vacant O site in amorphous InGaZnO4, Δμ = 0 relative to ½O2, E_F = CBM, sample 2 with 168 atoms by r²SCAN (remark: a learned potential made the glass; not checked against measurements) -> E_form (q = +2, most stable site) 1.93 eV, E_form (q = 0, most stable site) 2.94 eV
interstitial H in non-crystalline In-Zn oxide of metal ratio In:Zn = 5:1, Δμ = 0 relative to ½H2, E_F = CBM, sample 4 with 174 atoms by HSE (remark: a learned potential made the glass; not checked against measurements; the trap may ionise in a larger cell; includes a lasting rearrangement of the glass) -> formation energy of a hydroxyl with two nearby trapped electrons at the most stable site in charge state -1 -0.19 eV
interstitial H in amorphous Ga-Zn oxide (Ga:Zn = 2:1), 168-atom sample no. 2, Fermi level at the conduction band minimum, against ½H2 by r²SCAN (remark: a learned potential made the glass; not checked against measurements; includes a lasting rearrangement of the glass) -> formation energy of a hydroxyl with two nearby trapped electrons at the most stable site in charge state -1 -0.40 eV
interstitial H in amorphous In-Ga-Zn oxide (In:Ga:Zn = 1:1:4), 156-atom sample no. 4, Fermi level at the conduction band minimum, against ½H2 by HSE06 (relaxed in HSE06) (remark: a learned potential made the glass; not checked against measurements; includes a lasting rearrangement of the glass) -> formation energy of a hydroxyl with two nearby trapped electrons at the most stable site in charge state -1 -0.86 eV
interstitial H in amorphous Ga-Zn oxide (Ga:Zn = 5:1), 174-atom sample no. 6, Fermi level at the conduction band minimum, against ½H2 by r²SCAN (remark: a learned potential made the glass; not checked against measurements; includes a lasting rearrangement of the glass) -> formation energy of a hydroxyl with two nearby trapped electrons at the most stable site in charge state -1 0.05 eV